First-principles data

According to r²SCAN+rVV10, the neutral Te vacancy (V_Te) (site 2 of 4) in HfSnS₂Te₂ [P3m1, #156] (relative to the pure elements, supercell of 36 atoms) (remark: doubtful: it includes the strain energy of another functional's geometry) has an E_f of 3.2 eV.
At the BEEF-vdW level, the neutral Al vacancy (V_Al) (12-fold site) in CaPd₄Al₆ [P-6m2, #187] (relative to the pure elements, supercell of 33 atoms) (remark: doubtful: it includes the strain energy of another functional's geometry) shows an E_f of 1.5 eV.
At the WC level, a neutral Ni-on-B antisite (Ni_B) (3-fold site) in CeNiB₄ [I4/mmm, #139] (relative to the pure elements, supercell of 24 atoms) (remark: doubtful: it includes the strain energy of another functional's geometry) shows an E_f of 1.6 eV.
At the r2SCAN level, a neutral In-on-Sb antisite (In_Sb) in In₃GaAs₃Sb [P1, #1] (relative to the pure elements, supercell of 32 atoms) shows an E_f of 1.4 eV.
According to TM, a neutral Ga-on-Sb antisite (Ga_Sb) in Y₆GaSb₂ [P31m, #157] (relative to the pure elements, supercell of 27 atoms) (remark: doubtful: it includes the strain energy of another functional's geometry) has an E_f of 1.5 eV.
At the PET-OMAD-S (machine-learned potential) level, the neutral Sn vacancy (V_Sn) in SnSi₃Ge₄ [Fmm2, #42] (relative to the pure elements, supercell of 32 atoms) shows an E_f of 2.4 eV.
According to SG4, the neutral Te vacancy (V_Te) in NaAuPbTe₂ [P-1, #2] (relative to the pure elements, supercell of 30 atoms) (remark: doubtful: it includes the strain energy of another functional's geometry) has an E_f of 1.7 eV.
At the optB86b-vdW level, a neutral Sn vacancy (site 1 of 4) in SnSi2 [Pm] (24-atom cell, Sn-rich) (remark: doubtful: it includes the strain energy of another functional's geometry) shows an E_f of 1.7 eV.
According to PBEsol, a neutral Ga-on-Pt antisite (Ga_Pt) in ScPtGa [P-6m2, #187] (relative to the pure elements, supercell of 36 atoms) has an E_f of 0.8 eV.
At the PBEsol level, the neutral S vacancy (V_S) (site 1 of 4) in CdZn₆S₇ [C2, #5] (relative to the pure elements, supercell of 28 atoms) shows an E_f of 3.2 eV.
According to PBEsol, a neutral He interstitial in Na3InP2O8 [C2/m] (42-atom cell, from the pure elements) has an E_f of 0.6 eV.
At the SG4 level, neutral interstitial Cu (Cuᵢ) in In₄P₂AsSb [Cm, #8] (relative to the pure elements, supercell of 32 atoms) (remark: doubtful: it includes the strain energy of another functional's geometry) shows an E_f of 1.2 eV.
According to LDA, the neutral Se vacancy (V_Se) (site 2 of 2) in Cd₇S₄Se₂Te [R3m, #160] (relative to the pure elements, supercell of 42 atoms) (remark: doubtful: it includes the strain energy of another functional's geometry) has an E_f of 3.1 eV.
According to r2SCAN, a neutral In-on-Mg antisite (In_Mg) in MgRh₄In₃ [I4/mmm, #139] (relative to the pure elements, supercell of 32 atoms) has an E_f of 0.5 eV.
According to PET-MAD-S 1.6 (machine-learned potential), the neutral La vacancy (V_La) in La₂Pd₄Zn₃In [P-4m2, #115] (relative to the pure elements, supercell of 30 atoms) has an E_f of 3.5 eV.
At the OFR2 level, neutral interstitial O (Oᵢ) in Ta₃WC₃ [R3m, #160] (relative to the pure elements, supercell of 28 atoms) (remark: doubtful: it includes the strain energy of another functional's geometry) shows an E_f of -2.8 eV.
At the PBEsol+D3(BJ) level, a neutral Ga-on-Te antisite (Ga_Te) (site 4 of 4) in InGa₄Te₇ [Pmn2₁, #31] (relative to the pure elements, supercell of 24 atoms) (remark: doubtful: it includes the strain energy of another functional's geometry) shows an E_f of 1.0 eV.
At the PET-OMat-S (machine-learned potential) level, the neutral Rh vacancy (V_Rh) (site 1 of 2) in Rh₃PtTe₈ [C2/m, #12] (relative to the pure elements, supercell of 36 atoms) (remark: doubtful: the cell, or its vacuum, may be too small for this result) shows an E_f of 1.8 eV.
According to HSE06, a neutral W-on-Pd antisite (W_Pd) (site 1 of 5) in WPd₁₂Sn₃ [P4/mmm, #123] (relative to the pure elements, supercell of 32 atoms) (remark: doubtful: it includes the strain energy of another functional's geometry) has an E_f of 0.8 eV.
According to PET-MAD-S 1.6 (machine-learned potential), a neutral Rh vacancy in YRhAu2 [P4/mmm] (32-atom cell, from the pure elements) has an E_f of 1.0 eV.
According to OFR2, a neutral H interstitial in Ge2Sb4STe7 [Cm] (42-atom cell, from the pure elements) (remark: doubtful: it includes the strain energy of another functional's geometry) has an E_f of 0.3 eV.
At the r2SCAN level, neutral interstitial O (Oᵢ) in NiCu₃ [P4/mmm, #123] (32-atom host supercell, Ni-rich regime) shows an E_f of 0.4 eV.
At the r2SCAN level, a neutral K interstitial in K4Cu2AsSb [Amm2] (32-atom cell, from the pure elements) shows an E_f of 1.9 eV.
According to LDA, a neutral Hf vacancy (site 4 of 4) in Hf4S5Te3 [Pm] (24-atom cell, from the pure elements) (remark: doubtful: it includes the strain energy of another functional's geometry) has an E_f of 5.1 eV.
According to r2SCAN, a neutral Mn-on-Ge antisite (site 3 of 4) in ScMn6GaGe5 [P-6m2] (39-atom cell, from the pure elements) has an E_f of 1.3 eV.
According to PBEsol, a neutral Zr-on-Ba antisite (Zr_Ba) in Ba₂YZrO₆ [C2/m, #12] (relative to the pure elements, supercell of 30 atoms) has an E_f of -4.4 eV.
At the SOGGA level, the neutral Co vacancy (V_Co) (next to 6 Al, 6 Co and 2 Nb) in NbCo₆Al₅ [Cmmm, #65] (relative to the pure elements, supercell of 36 atoms) (remark: doubtful: it includes the strain energy of another functional's geometry) shows an E_f of 1.3 eV.
At the PBEsol level, a neutral N-on-C antisite (N_C) in CoCN₂ [P6₃/mmc, #194] (relative to the pure elements, supercell of 32 atoms) shows an E_f of 0.9 eV.
According to r2SCAN, the neutral Pt vacancy (V_Pt) (next to 4 In and 8 Pt) in WPt₆In [P4/mmm, #123] (relative to the pure elements, supercell of 32 atoms) has an E_f of 0.7 eV.
At the PBEsol level, the neutral Nb vacancy (Vac_Nb) in Nb₂VW [P4/mmm, #123] (relative to the pure elements, supercell of 32 atoms) (remark: not the ground state; doubtful) shows an E_f of 4.1 eV.
At the r²SCAN+SOC level, a neutral Ti-on-Si antisite (Ti_Si) (next to 4 Si, 2 Ta and 2 Ti) in ZrTiTa₂Si₈ [Amm2, #38] (relative to the pure elements, supercell of 36 atoms) (remark: doubtful: it includes the strain energy of another functional's geometry) shows an E_f of 0.4 eV.
According to rev-vdW-DF2, a neutral Sb-on-In antisite (Sb_In) (site 4 of 5) in In₅SnSb₃Te [P1, #1] (relative to the pure elements, supercell of 30 atoms) (remark: doubtful: it includes the strain energy of another functional's geometry) has an E_f of 1.1 eV.